DFT results

PET-MAD-S 1.6 (machine-learned potential) gives As3 S12 Sb1 Zr2 (Pm, #6) a shear modulus (VRH average) of 6.47 GPa, a VRH Young's modulus of 17.05 GPa, a ν$_{VRH}$ of 0.318, an aggregate compressional wave velocity V$_{P}$ of 2.872 km s⁻¹, an aggregate shear-wave velocity V$_{S}$ of 1.485 km s⁻¹ and a Θ$_{D}$ (elastic) of 161.6 K.
PBE predicts that Hg1 Mn1 Se2 (Cm, #8) (uniaxially strained by +3% along [001], zero transverse strain) has a magnetic moment of 0.00 μB/atom.
r2SCAN predicts that Ag2AlInTe4 (I-4) (-1.6% biaxial strain in the (001) plane) has a unit cell dimension a of 6.339 Å, a c-axis length of 12.74 Å, a density ρ of 5.632 g/cm^3, an average nearest-neighbor distance of 2.691 Å, a shortest bond length from Al to its first coordination sphere of 2.631 Å and a distance from aluminum to the furthest atom in its first coordination sphere of 2.631 Å.
r2SCAN gives Ca3Ga8 (Immm) (-1% biaxial strain in the (001) plane) a distance from calcium to the furthest atom in its first coordination sphere of 3.414 Å and a lattice strain Δd/d$_{0}$ of the (001) planes of 0.351 %.
PBE+D3(BJ) gives chalcostibite CuSbS$_{2}$ (Pnma, #62) (biaxial ε$_{∥}$ = +0.8%, (001) plane) (remark: doubtful) an electron effective mass m* of 0.42 m₀.
LDA predicts that C1 Mo1 Nb1 Si1 (P3m1, #156) (P3m1 atomic arrangement with 57% mixed pairs) (remark: doubtful: it includes the strain energy of another functional's geometry) has an E − E(P3m1 order, 14% unlike pairs) of -1.432 meV atom⁻¹.
PET-OMAD-S (machine-learned potential) predicts that an isolated sheet of ordered W$_{0.5}$Mo$_{0.5}$Te$_{2}$ (under an in-plane biaxial strain of +0.5%) has an energy difference ΔE with respect to the unstrained lattice of 0.556 meV atom⁻¹ and an average in-plane stress σ$_{2D}$ (+ tensile, − compressive) of 0.493 N/m.
PBEsol predicts that Pb2HfTiO6 (P4/mmm) (at 9 GPa) (remark: doubtful) has an electron effective mass m* of 0.71 m₀.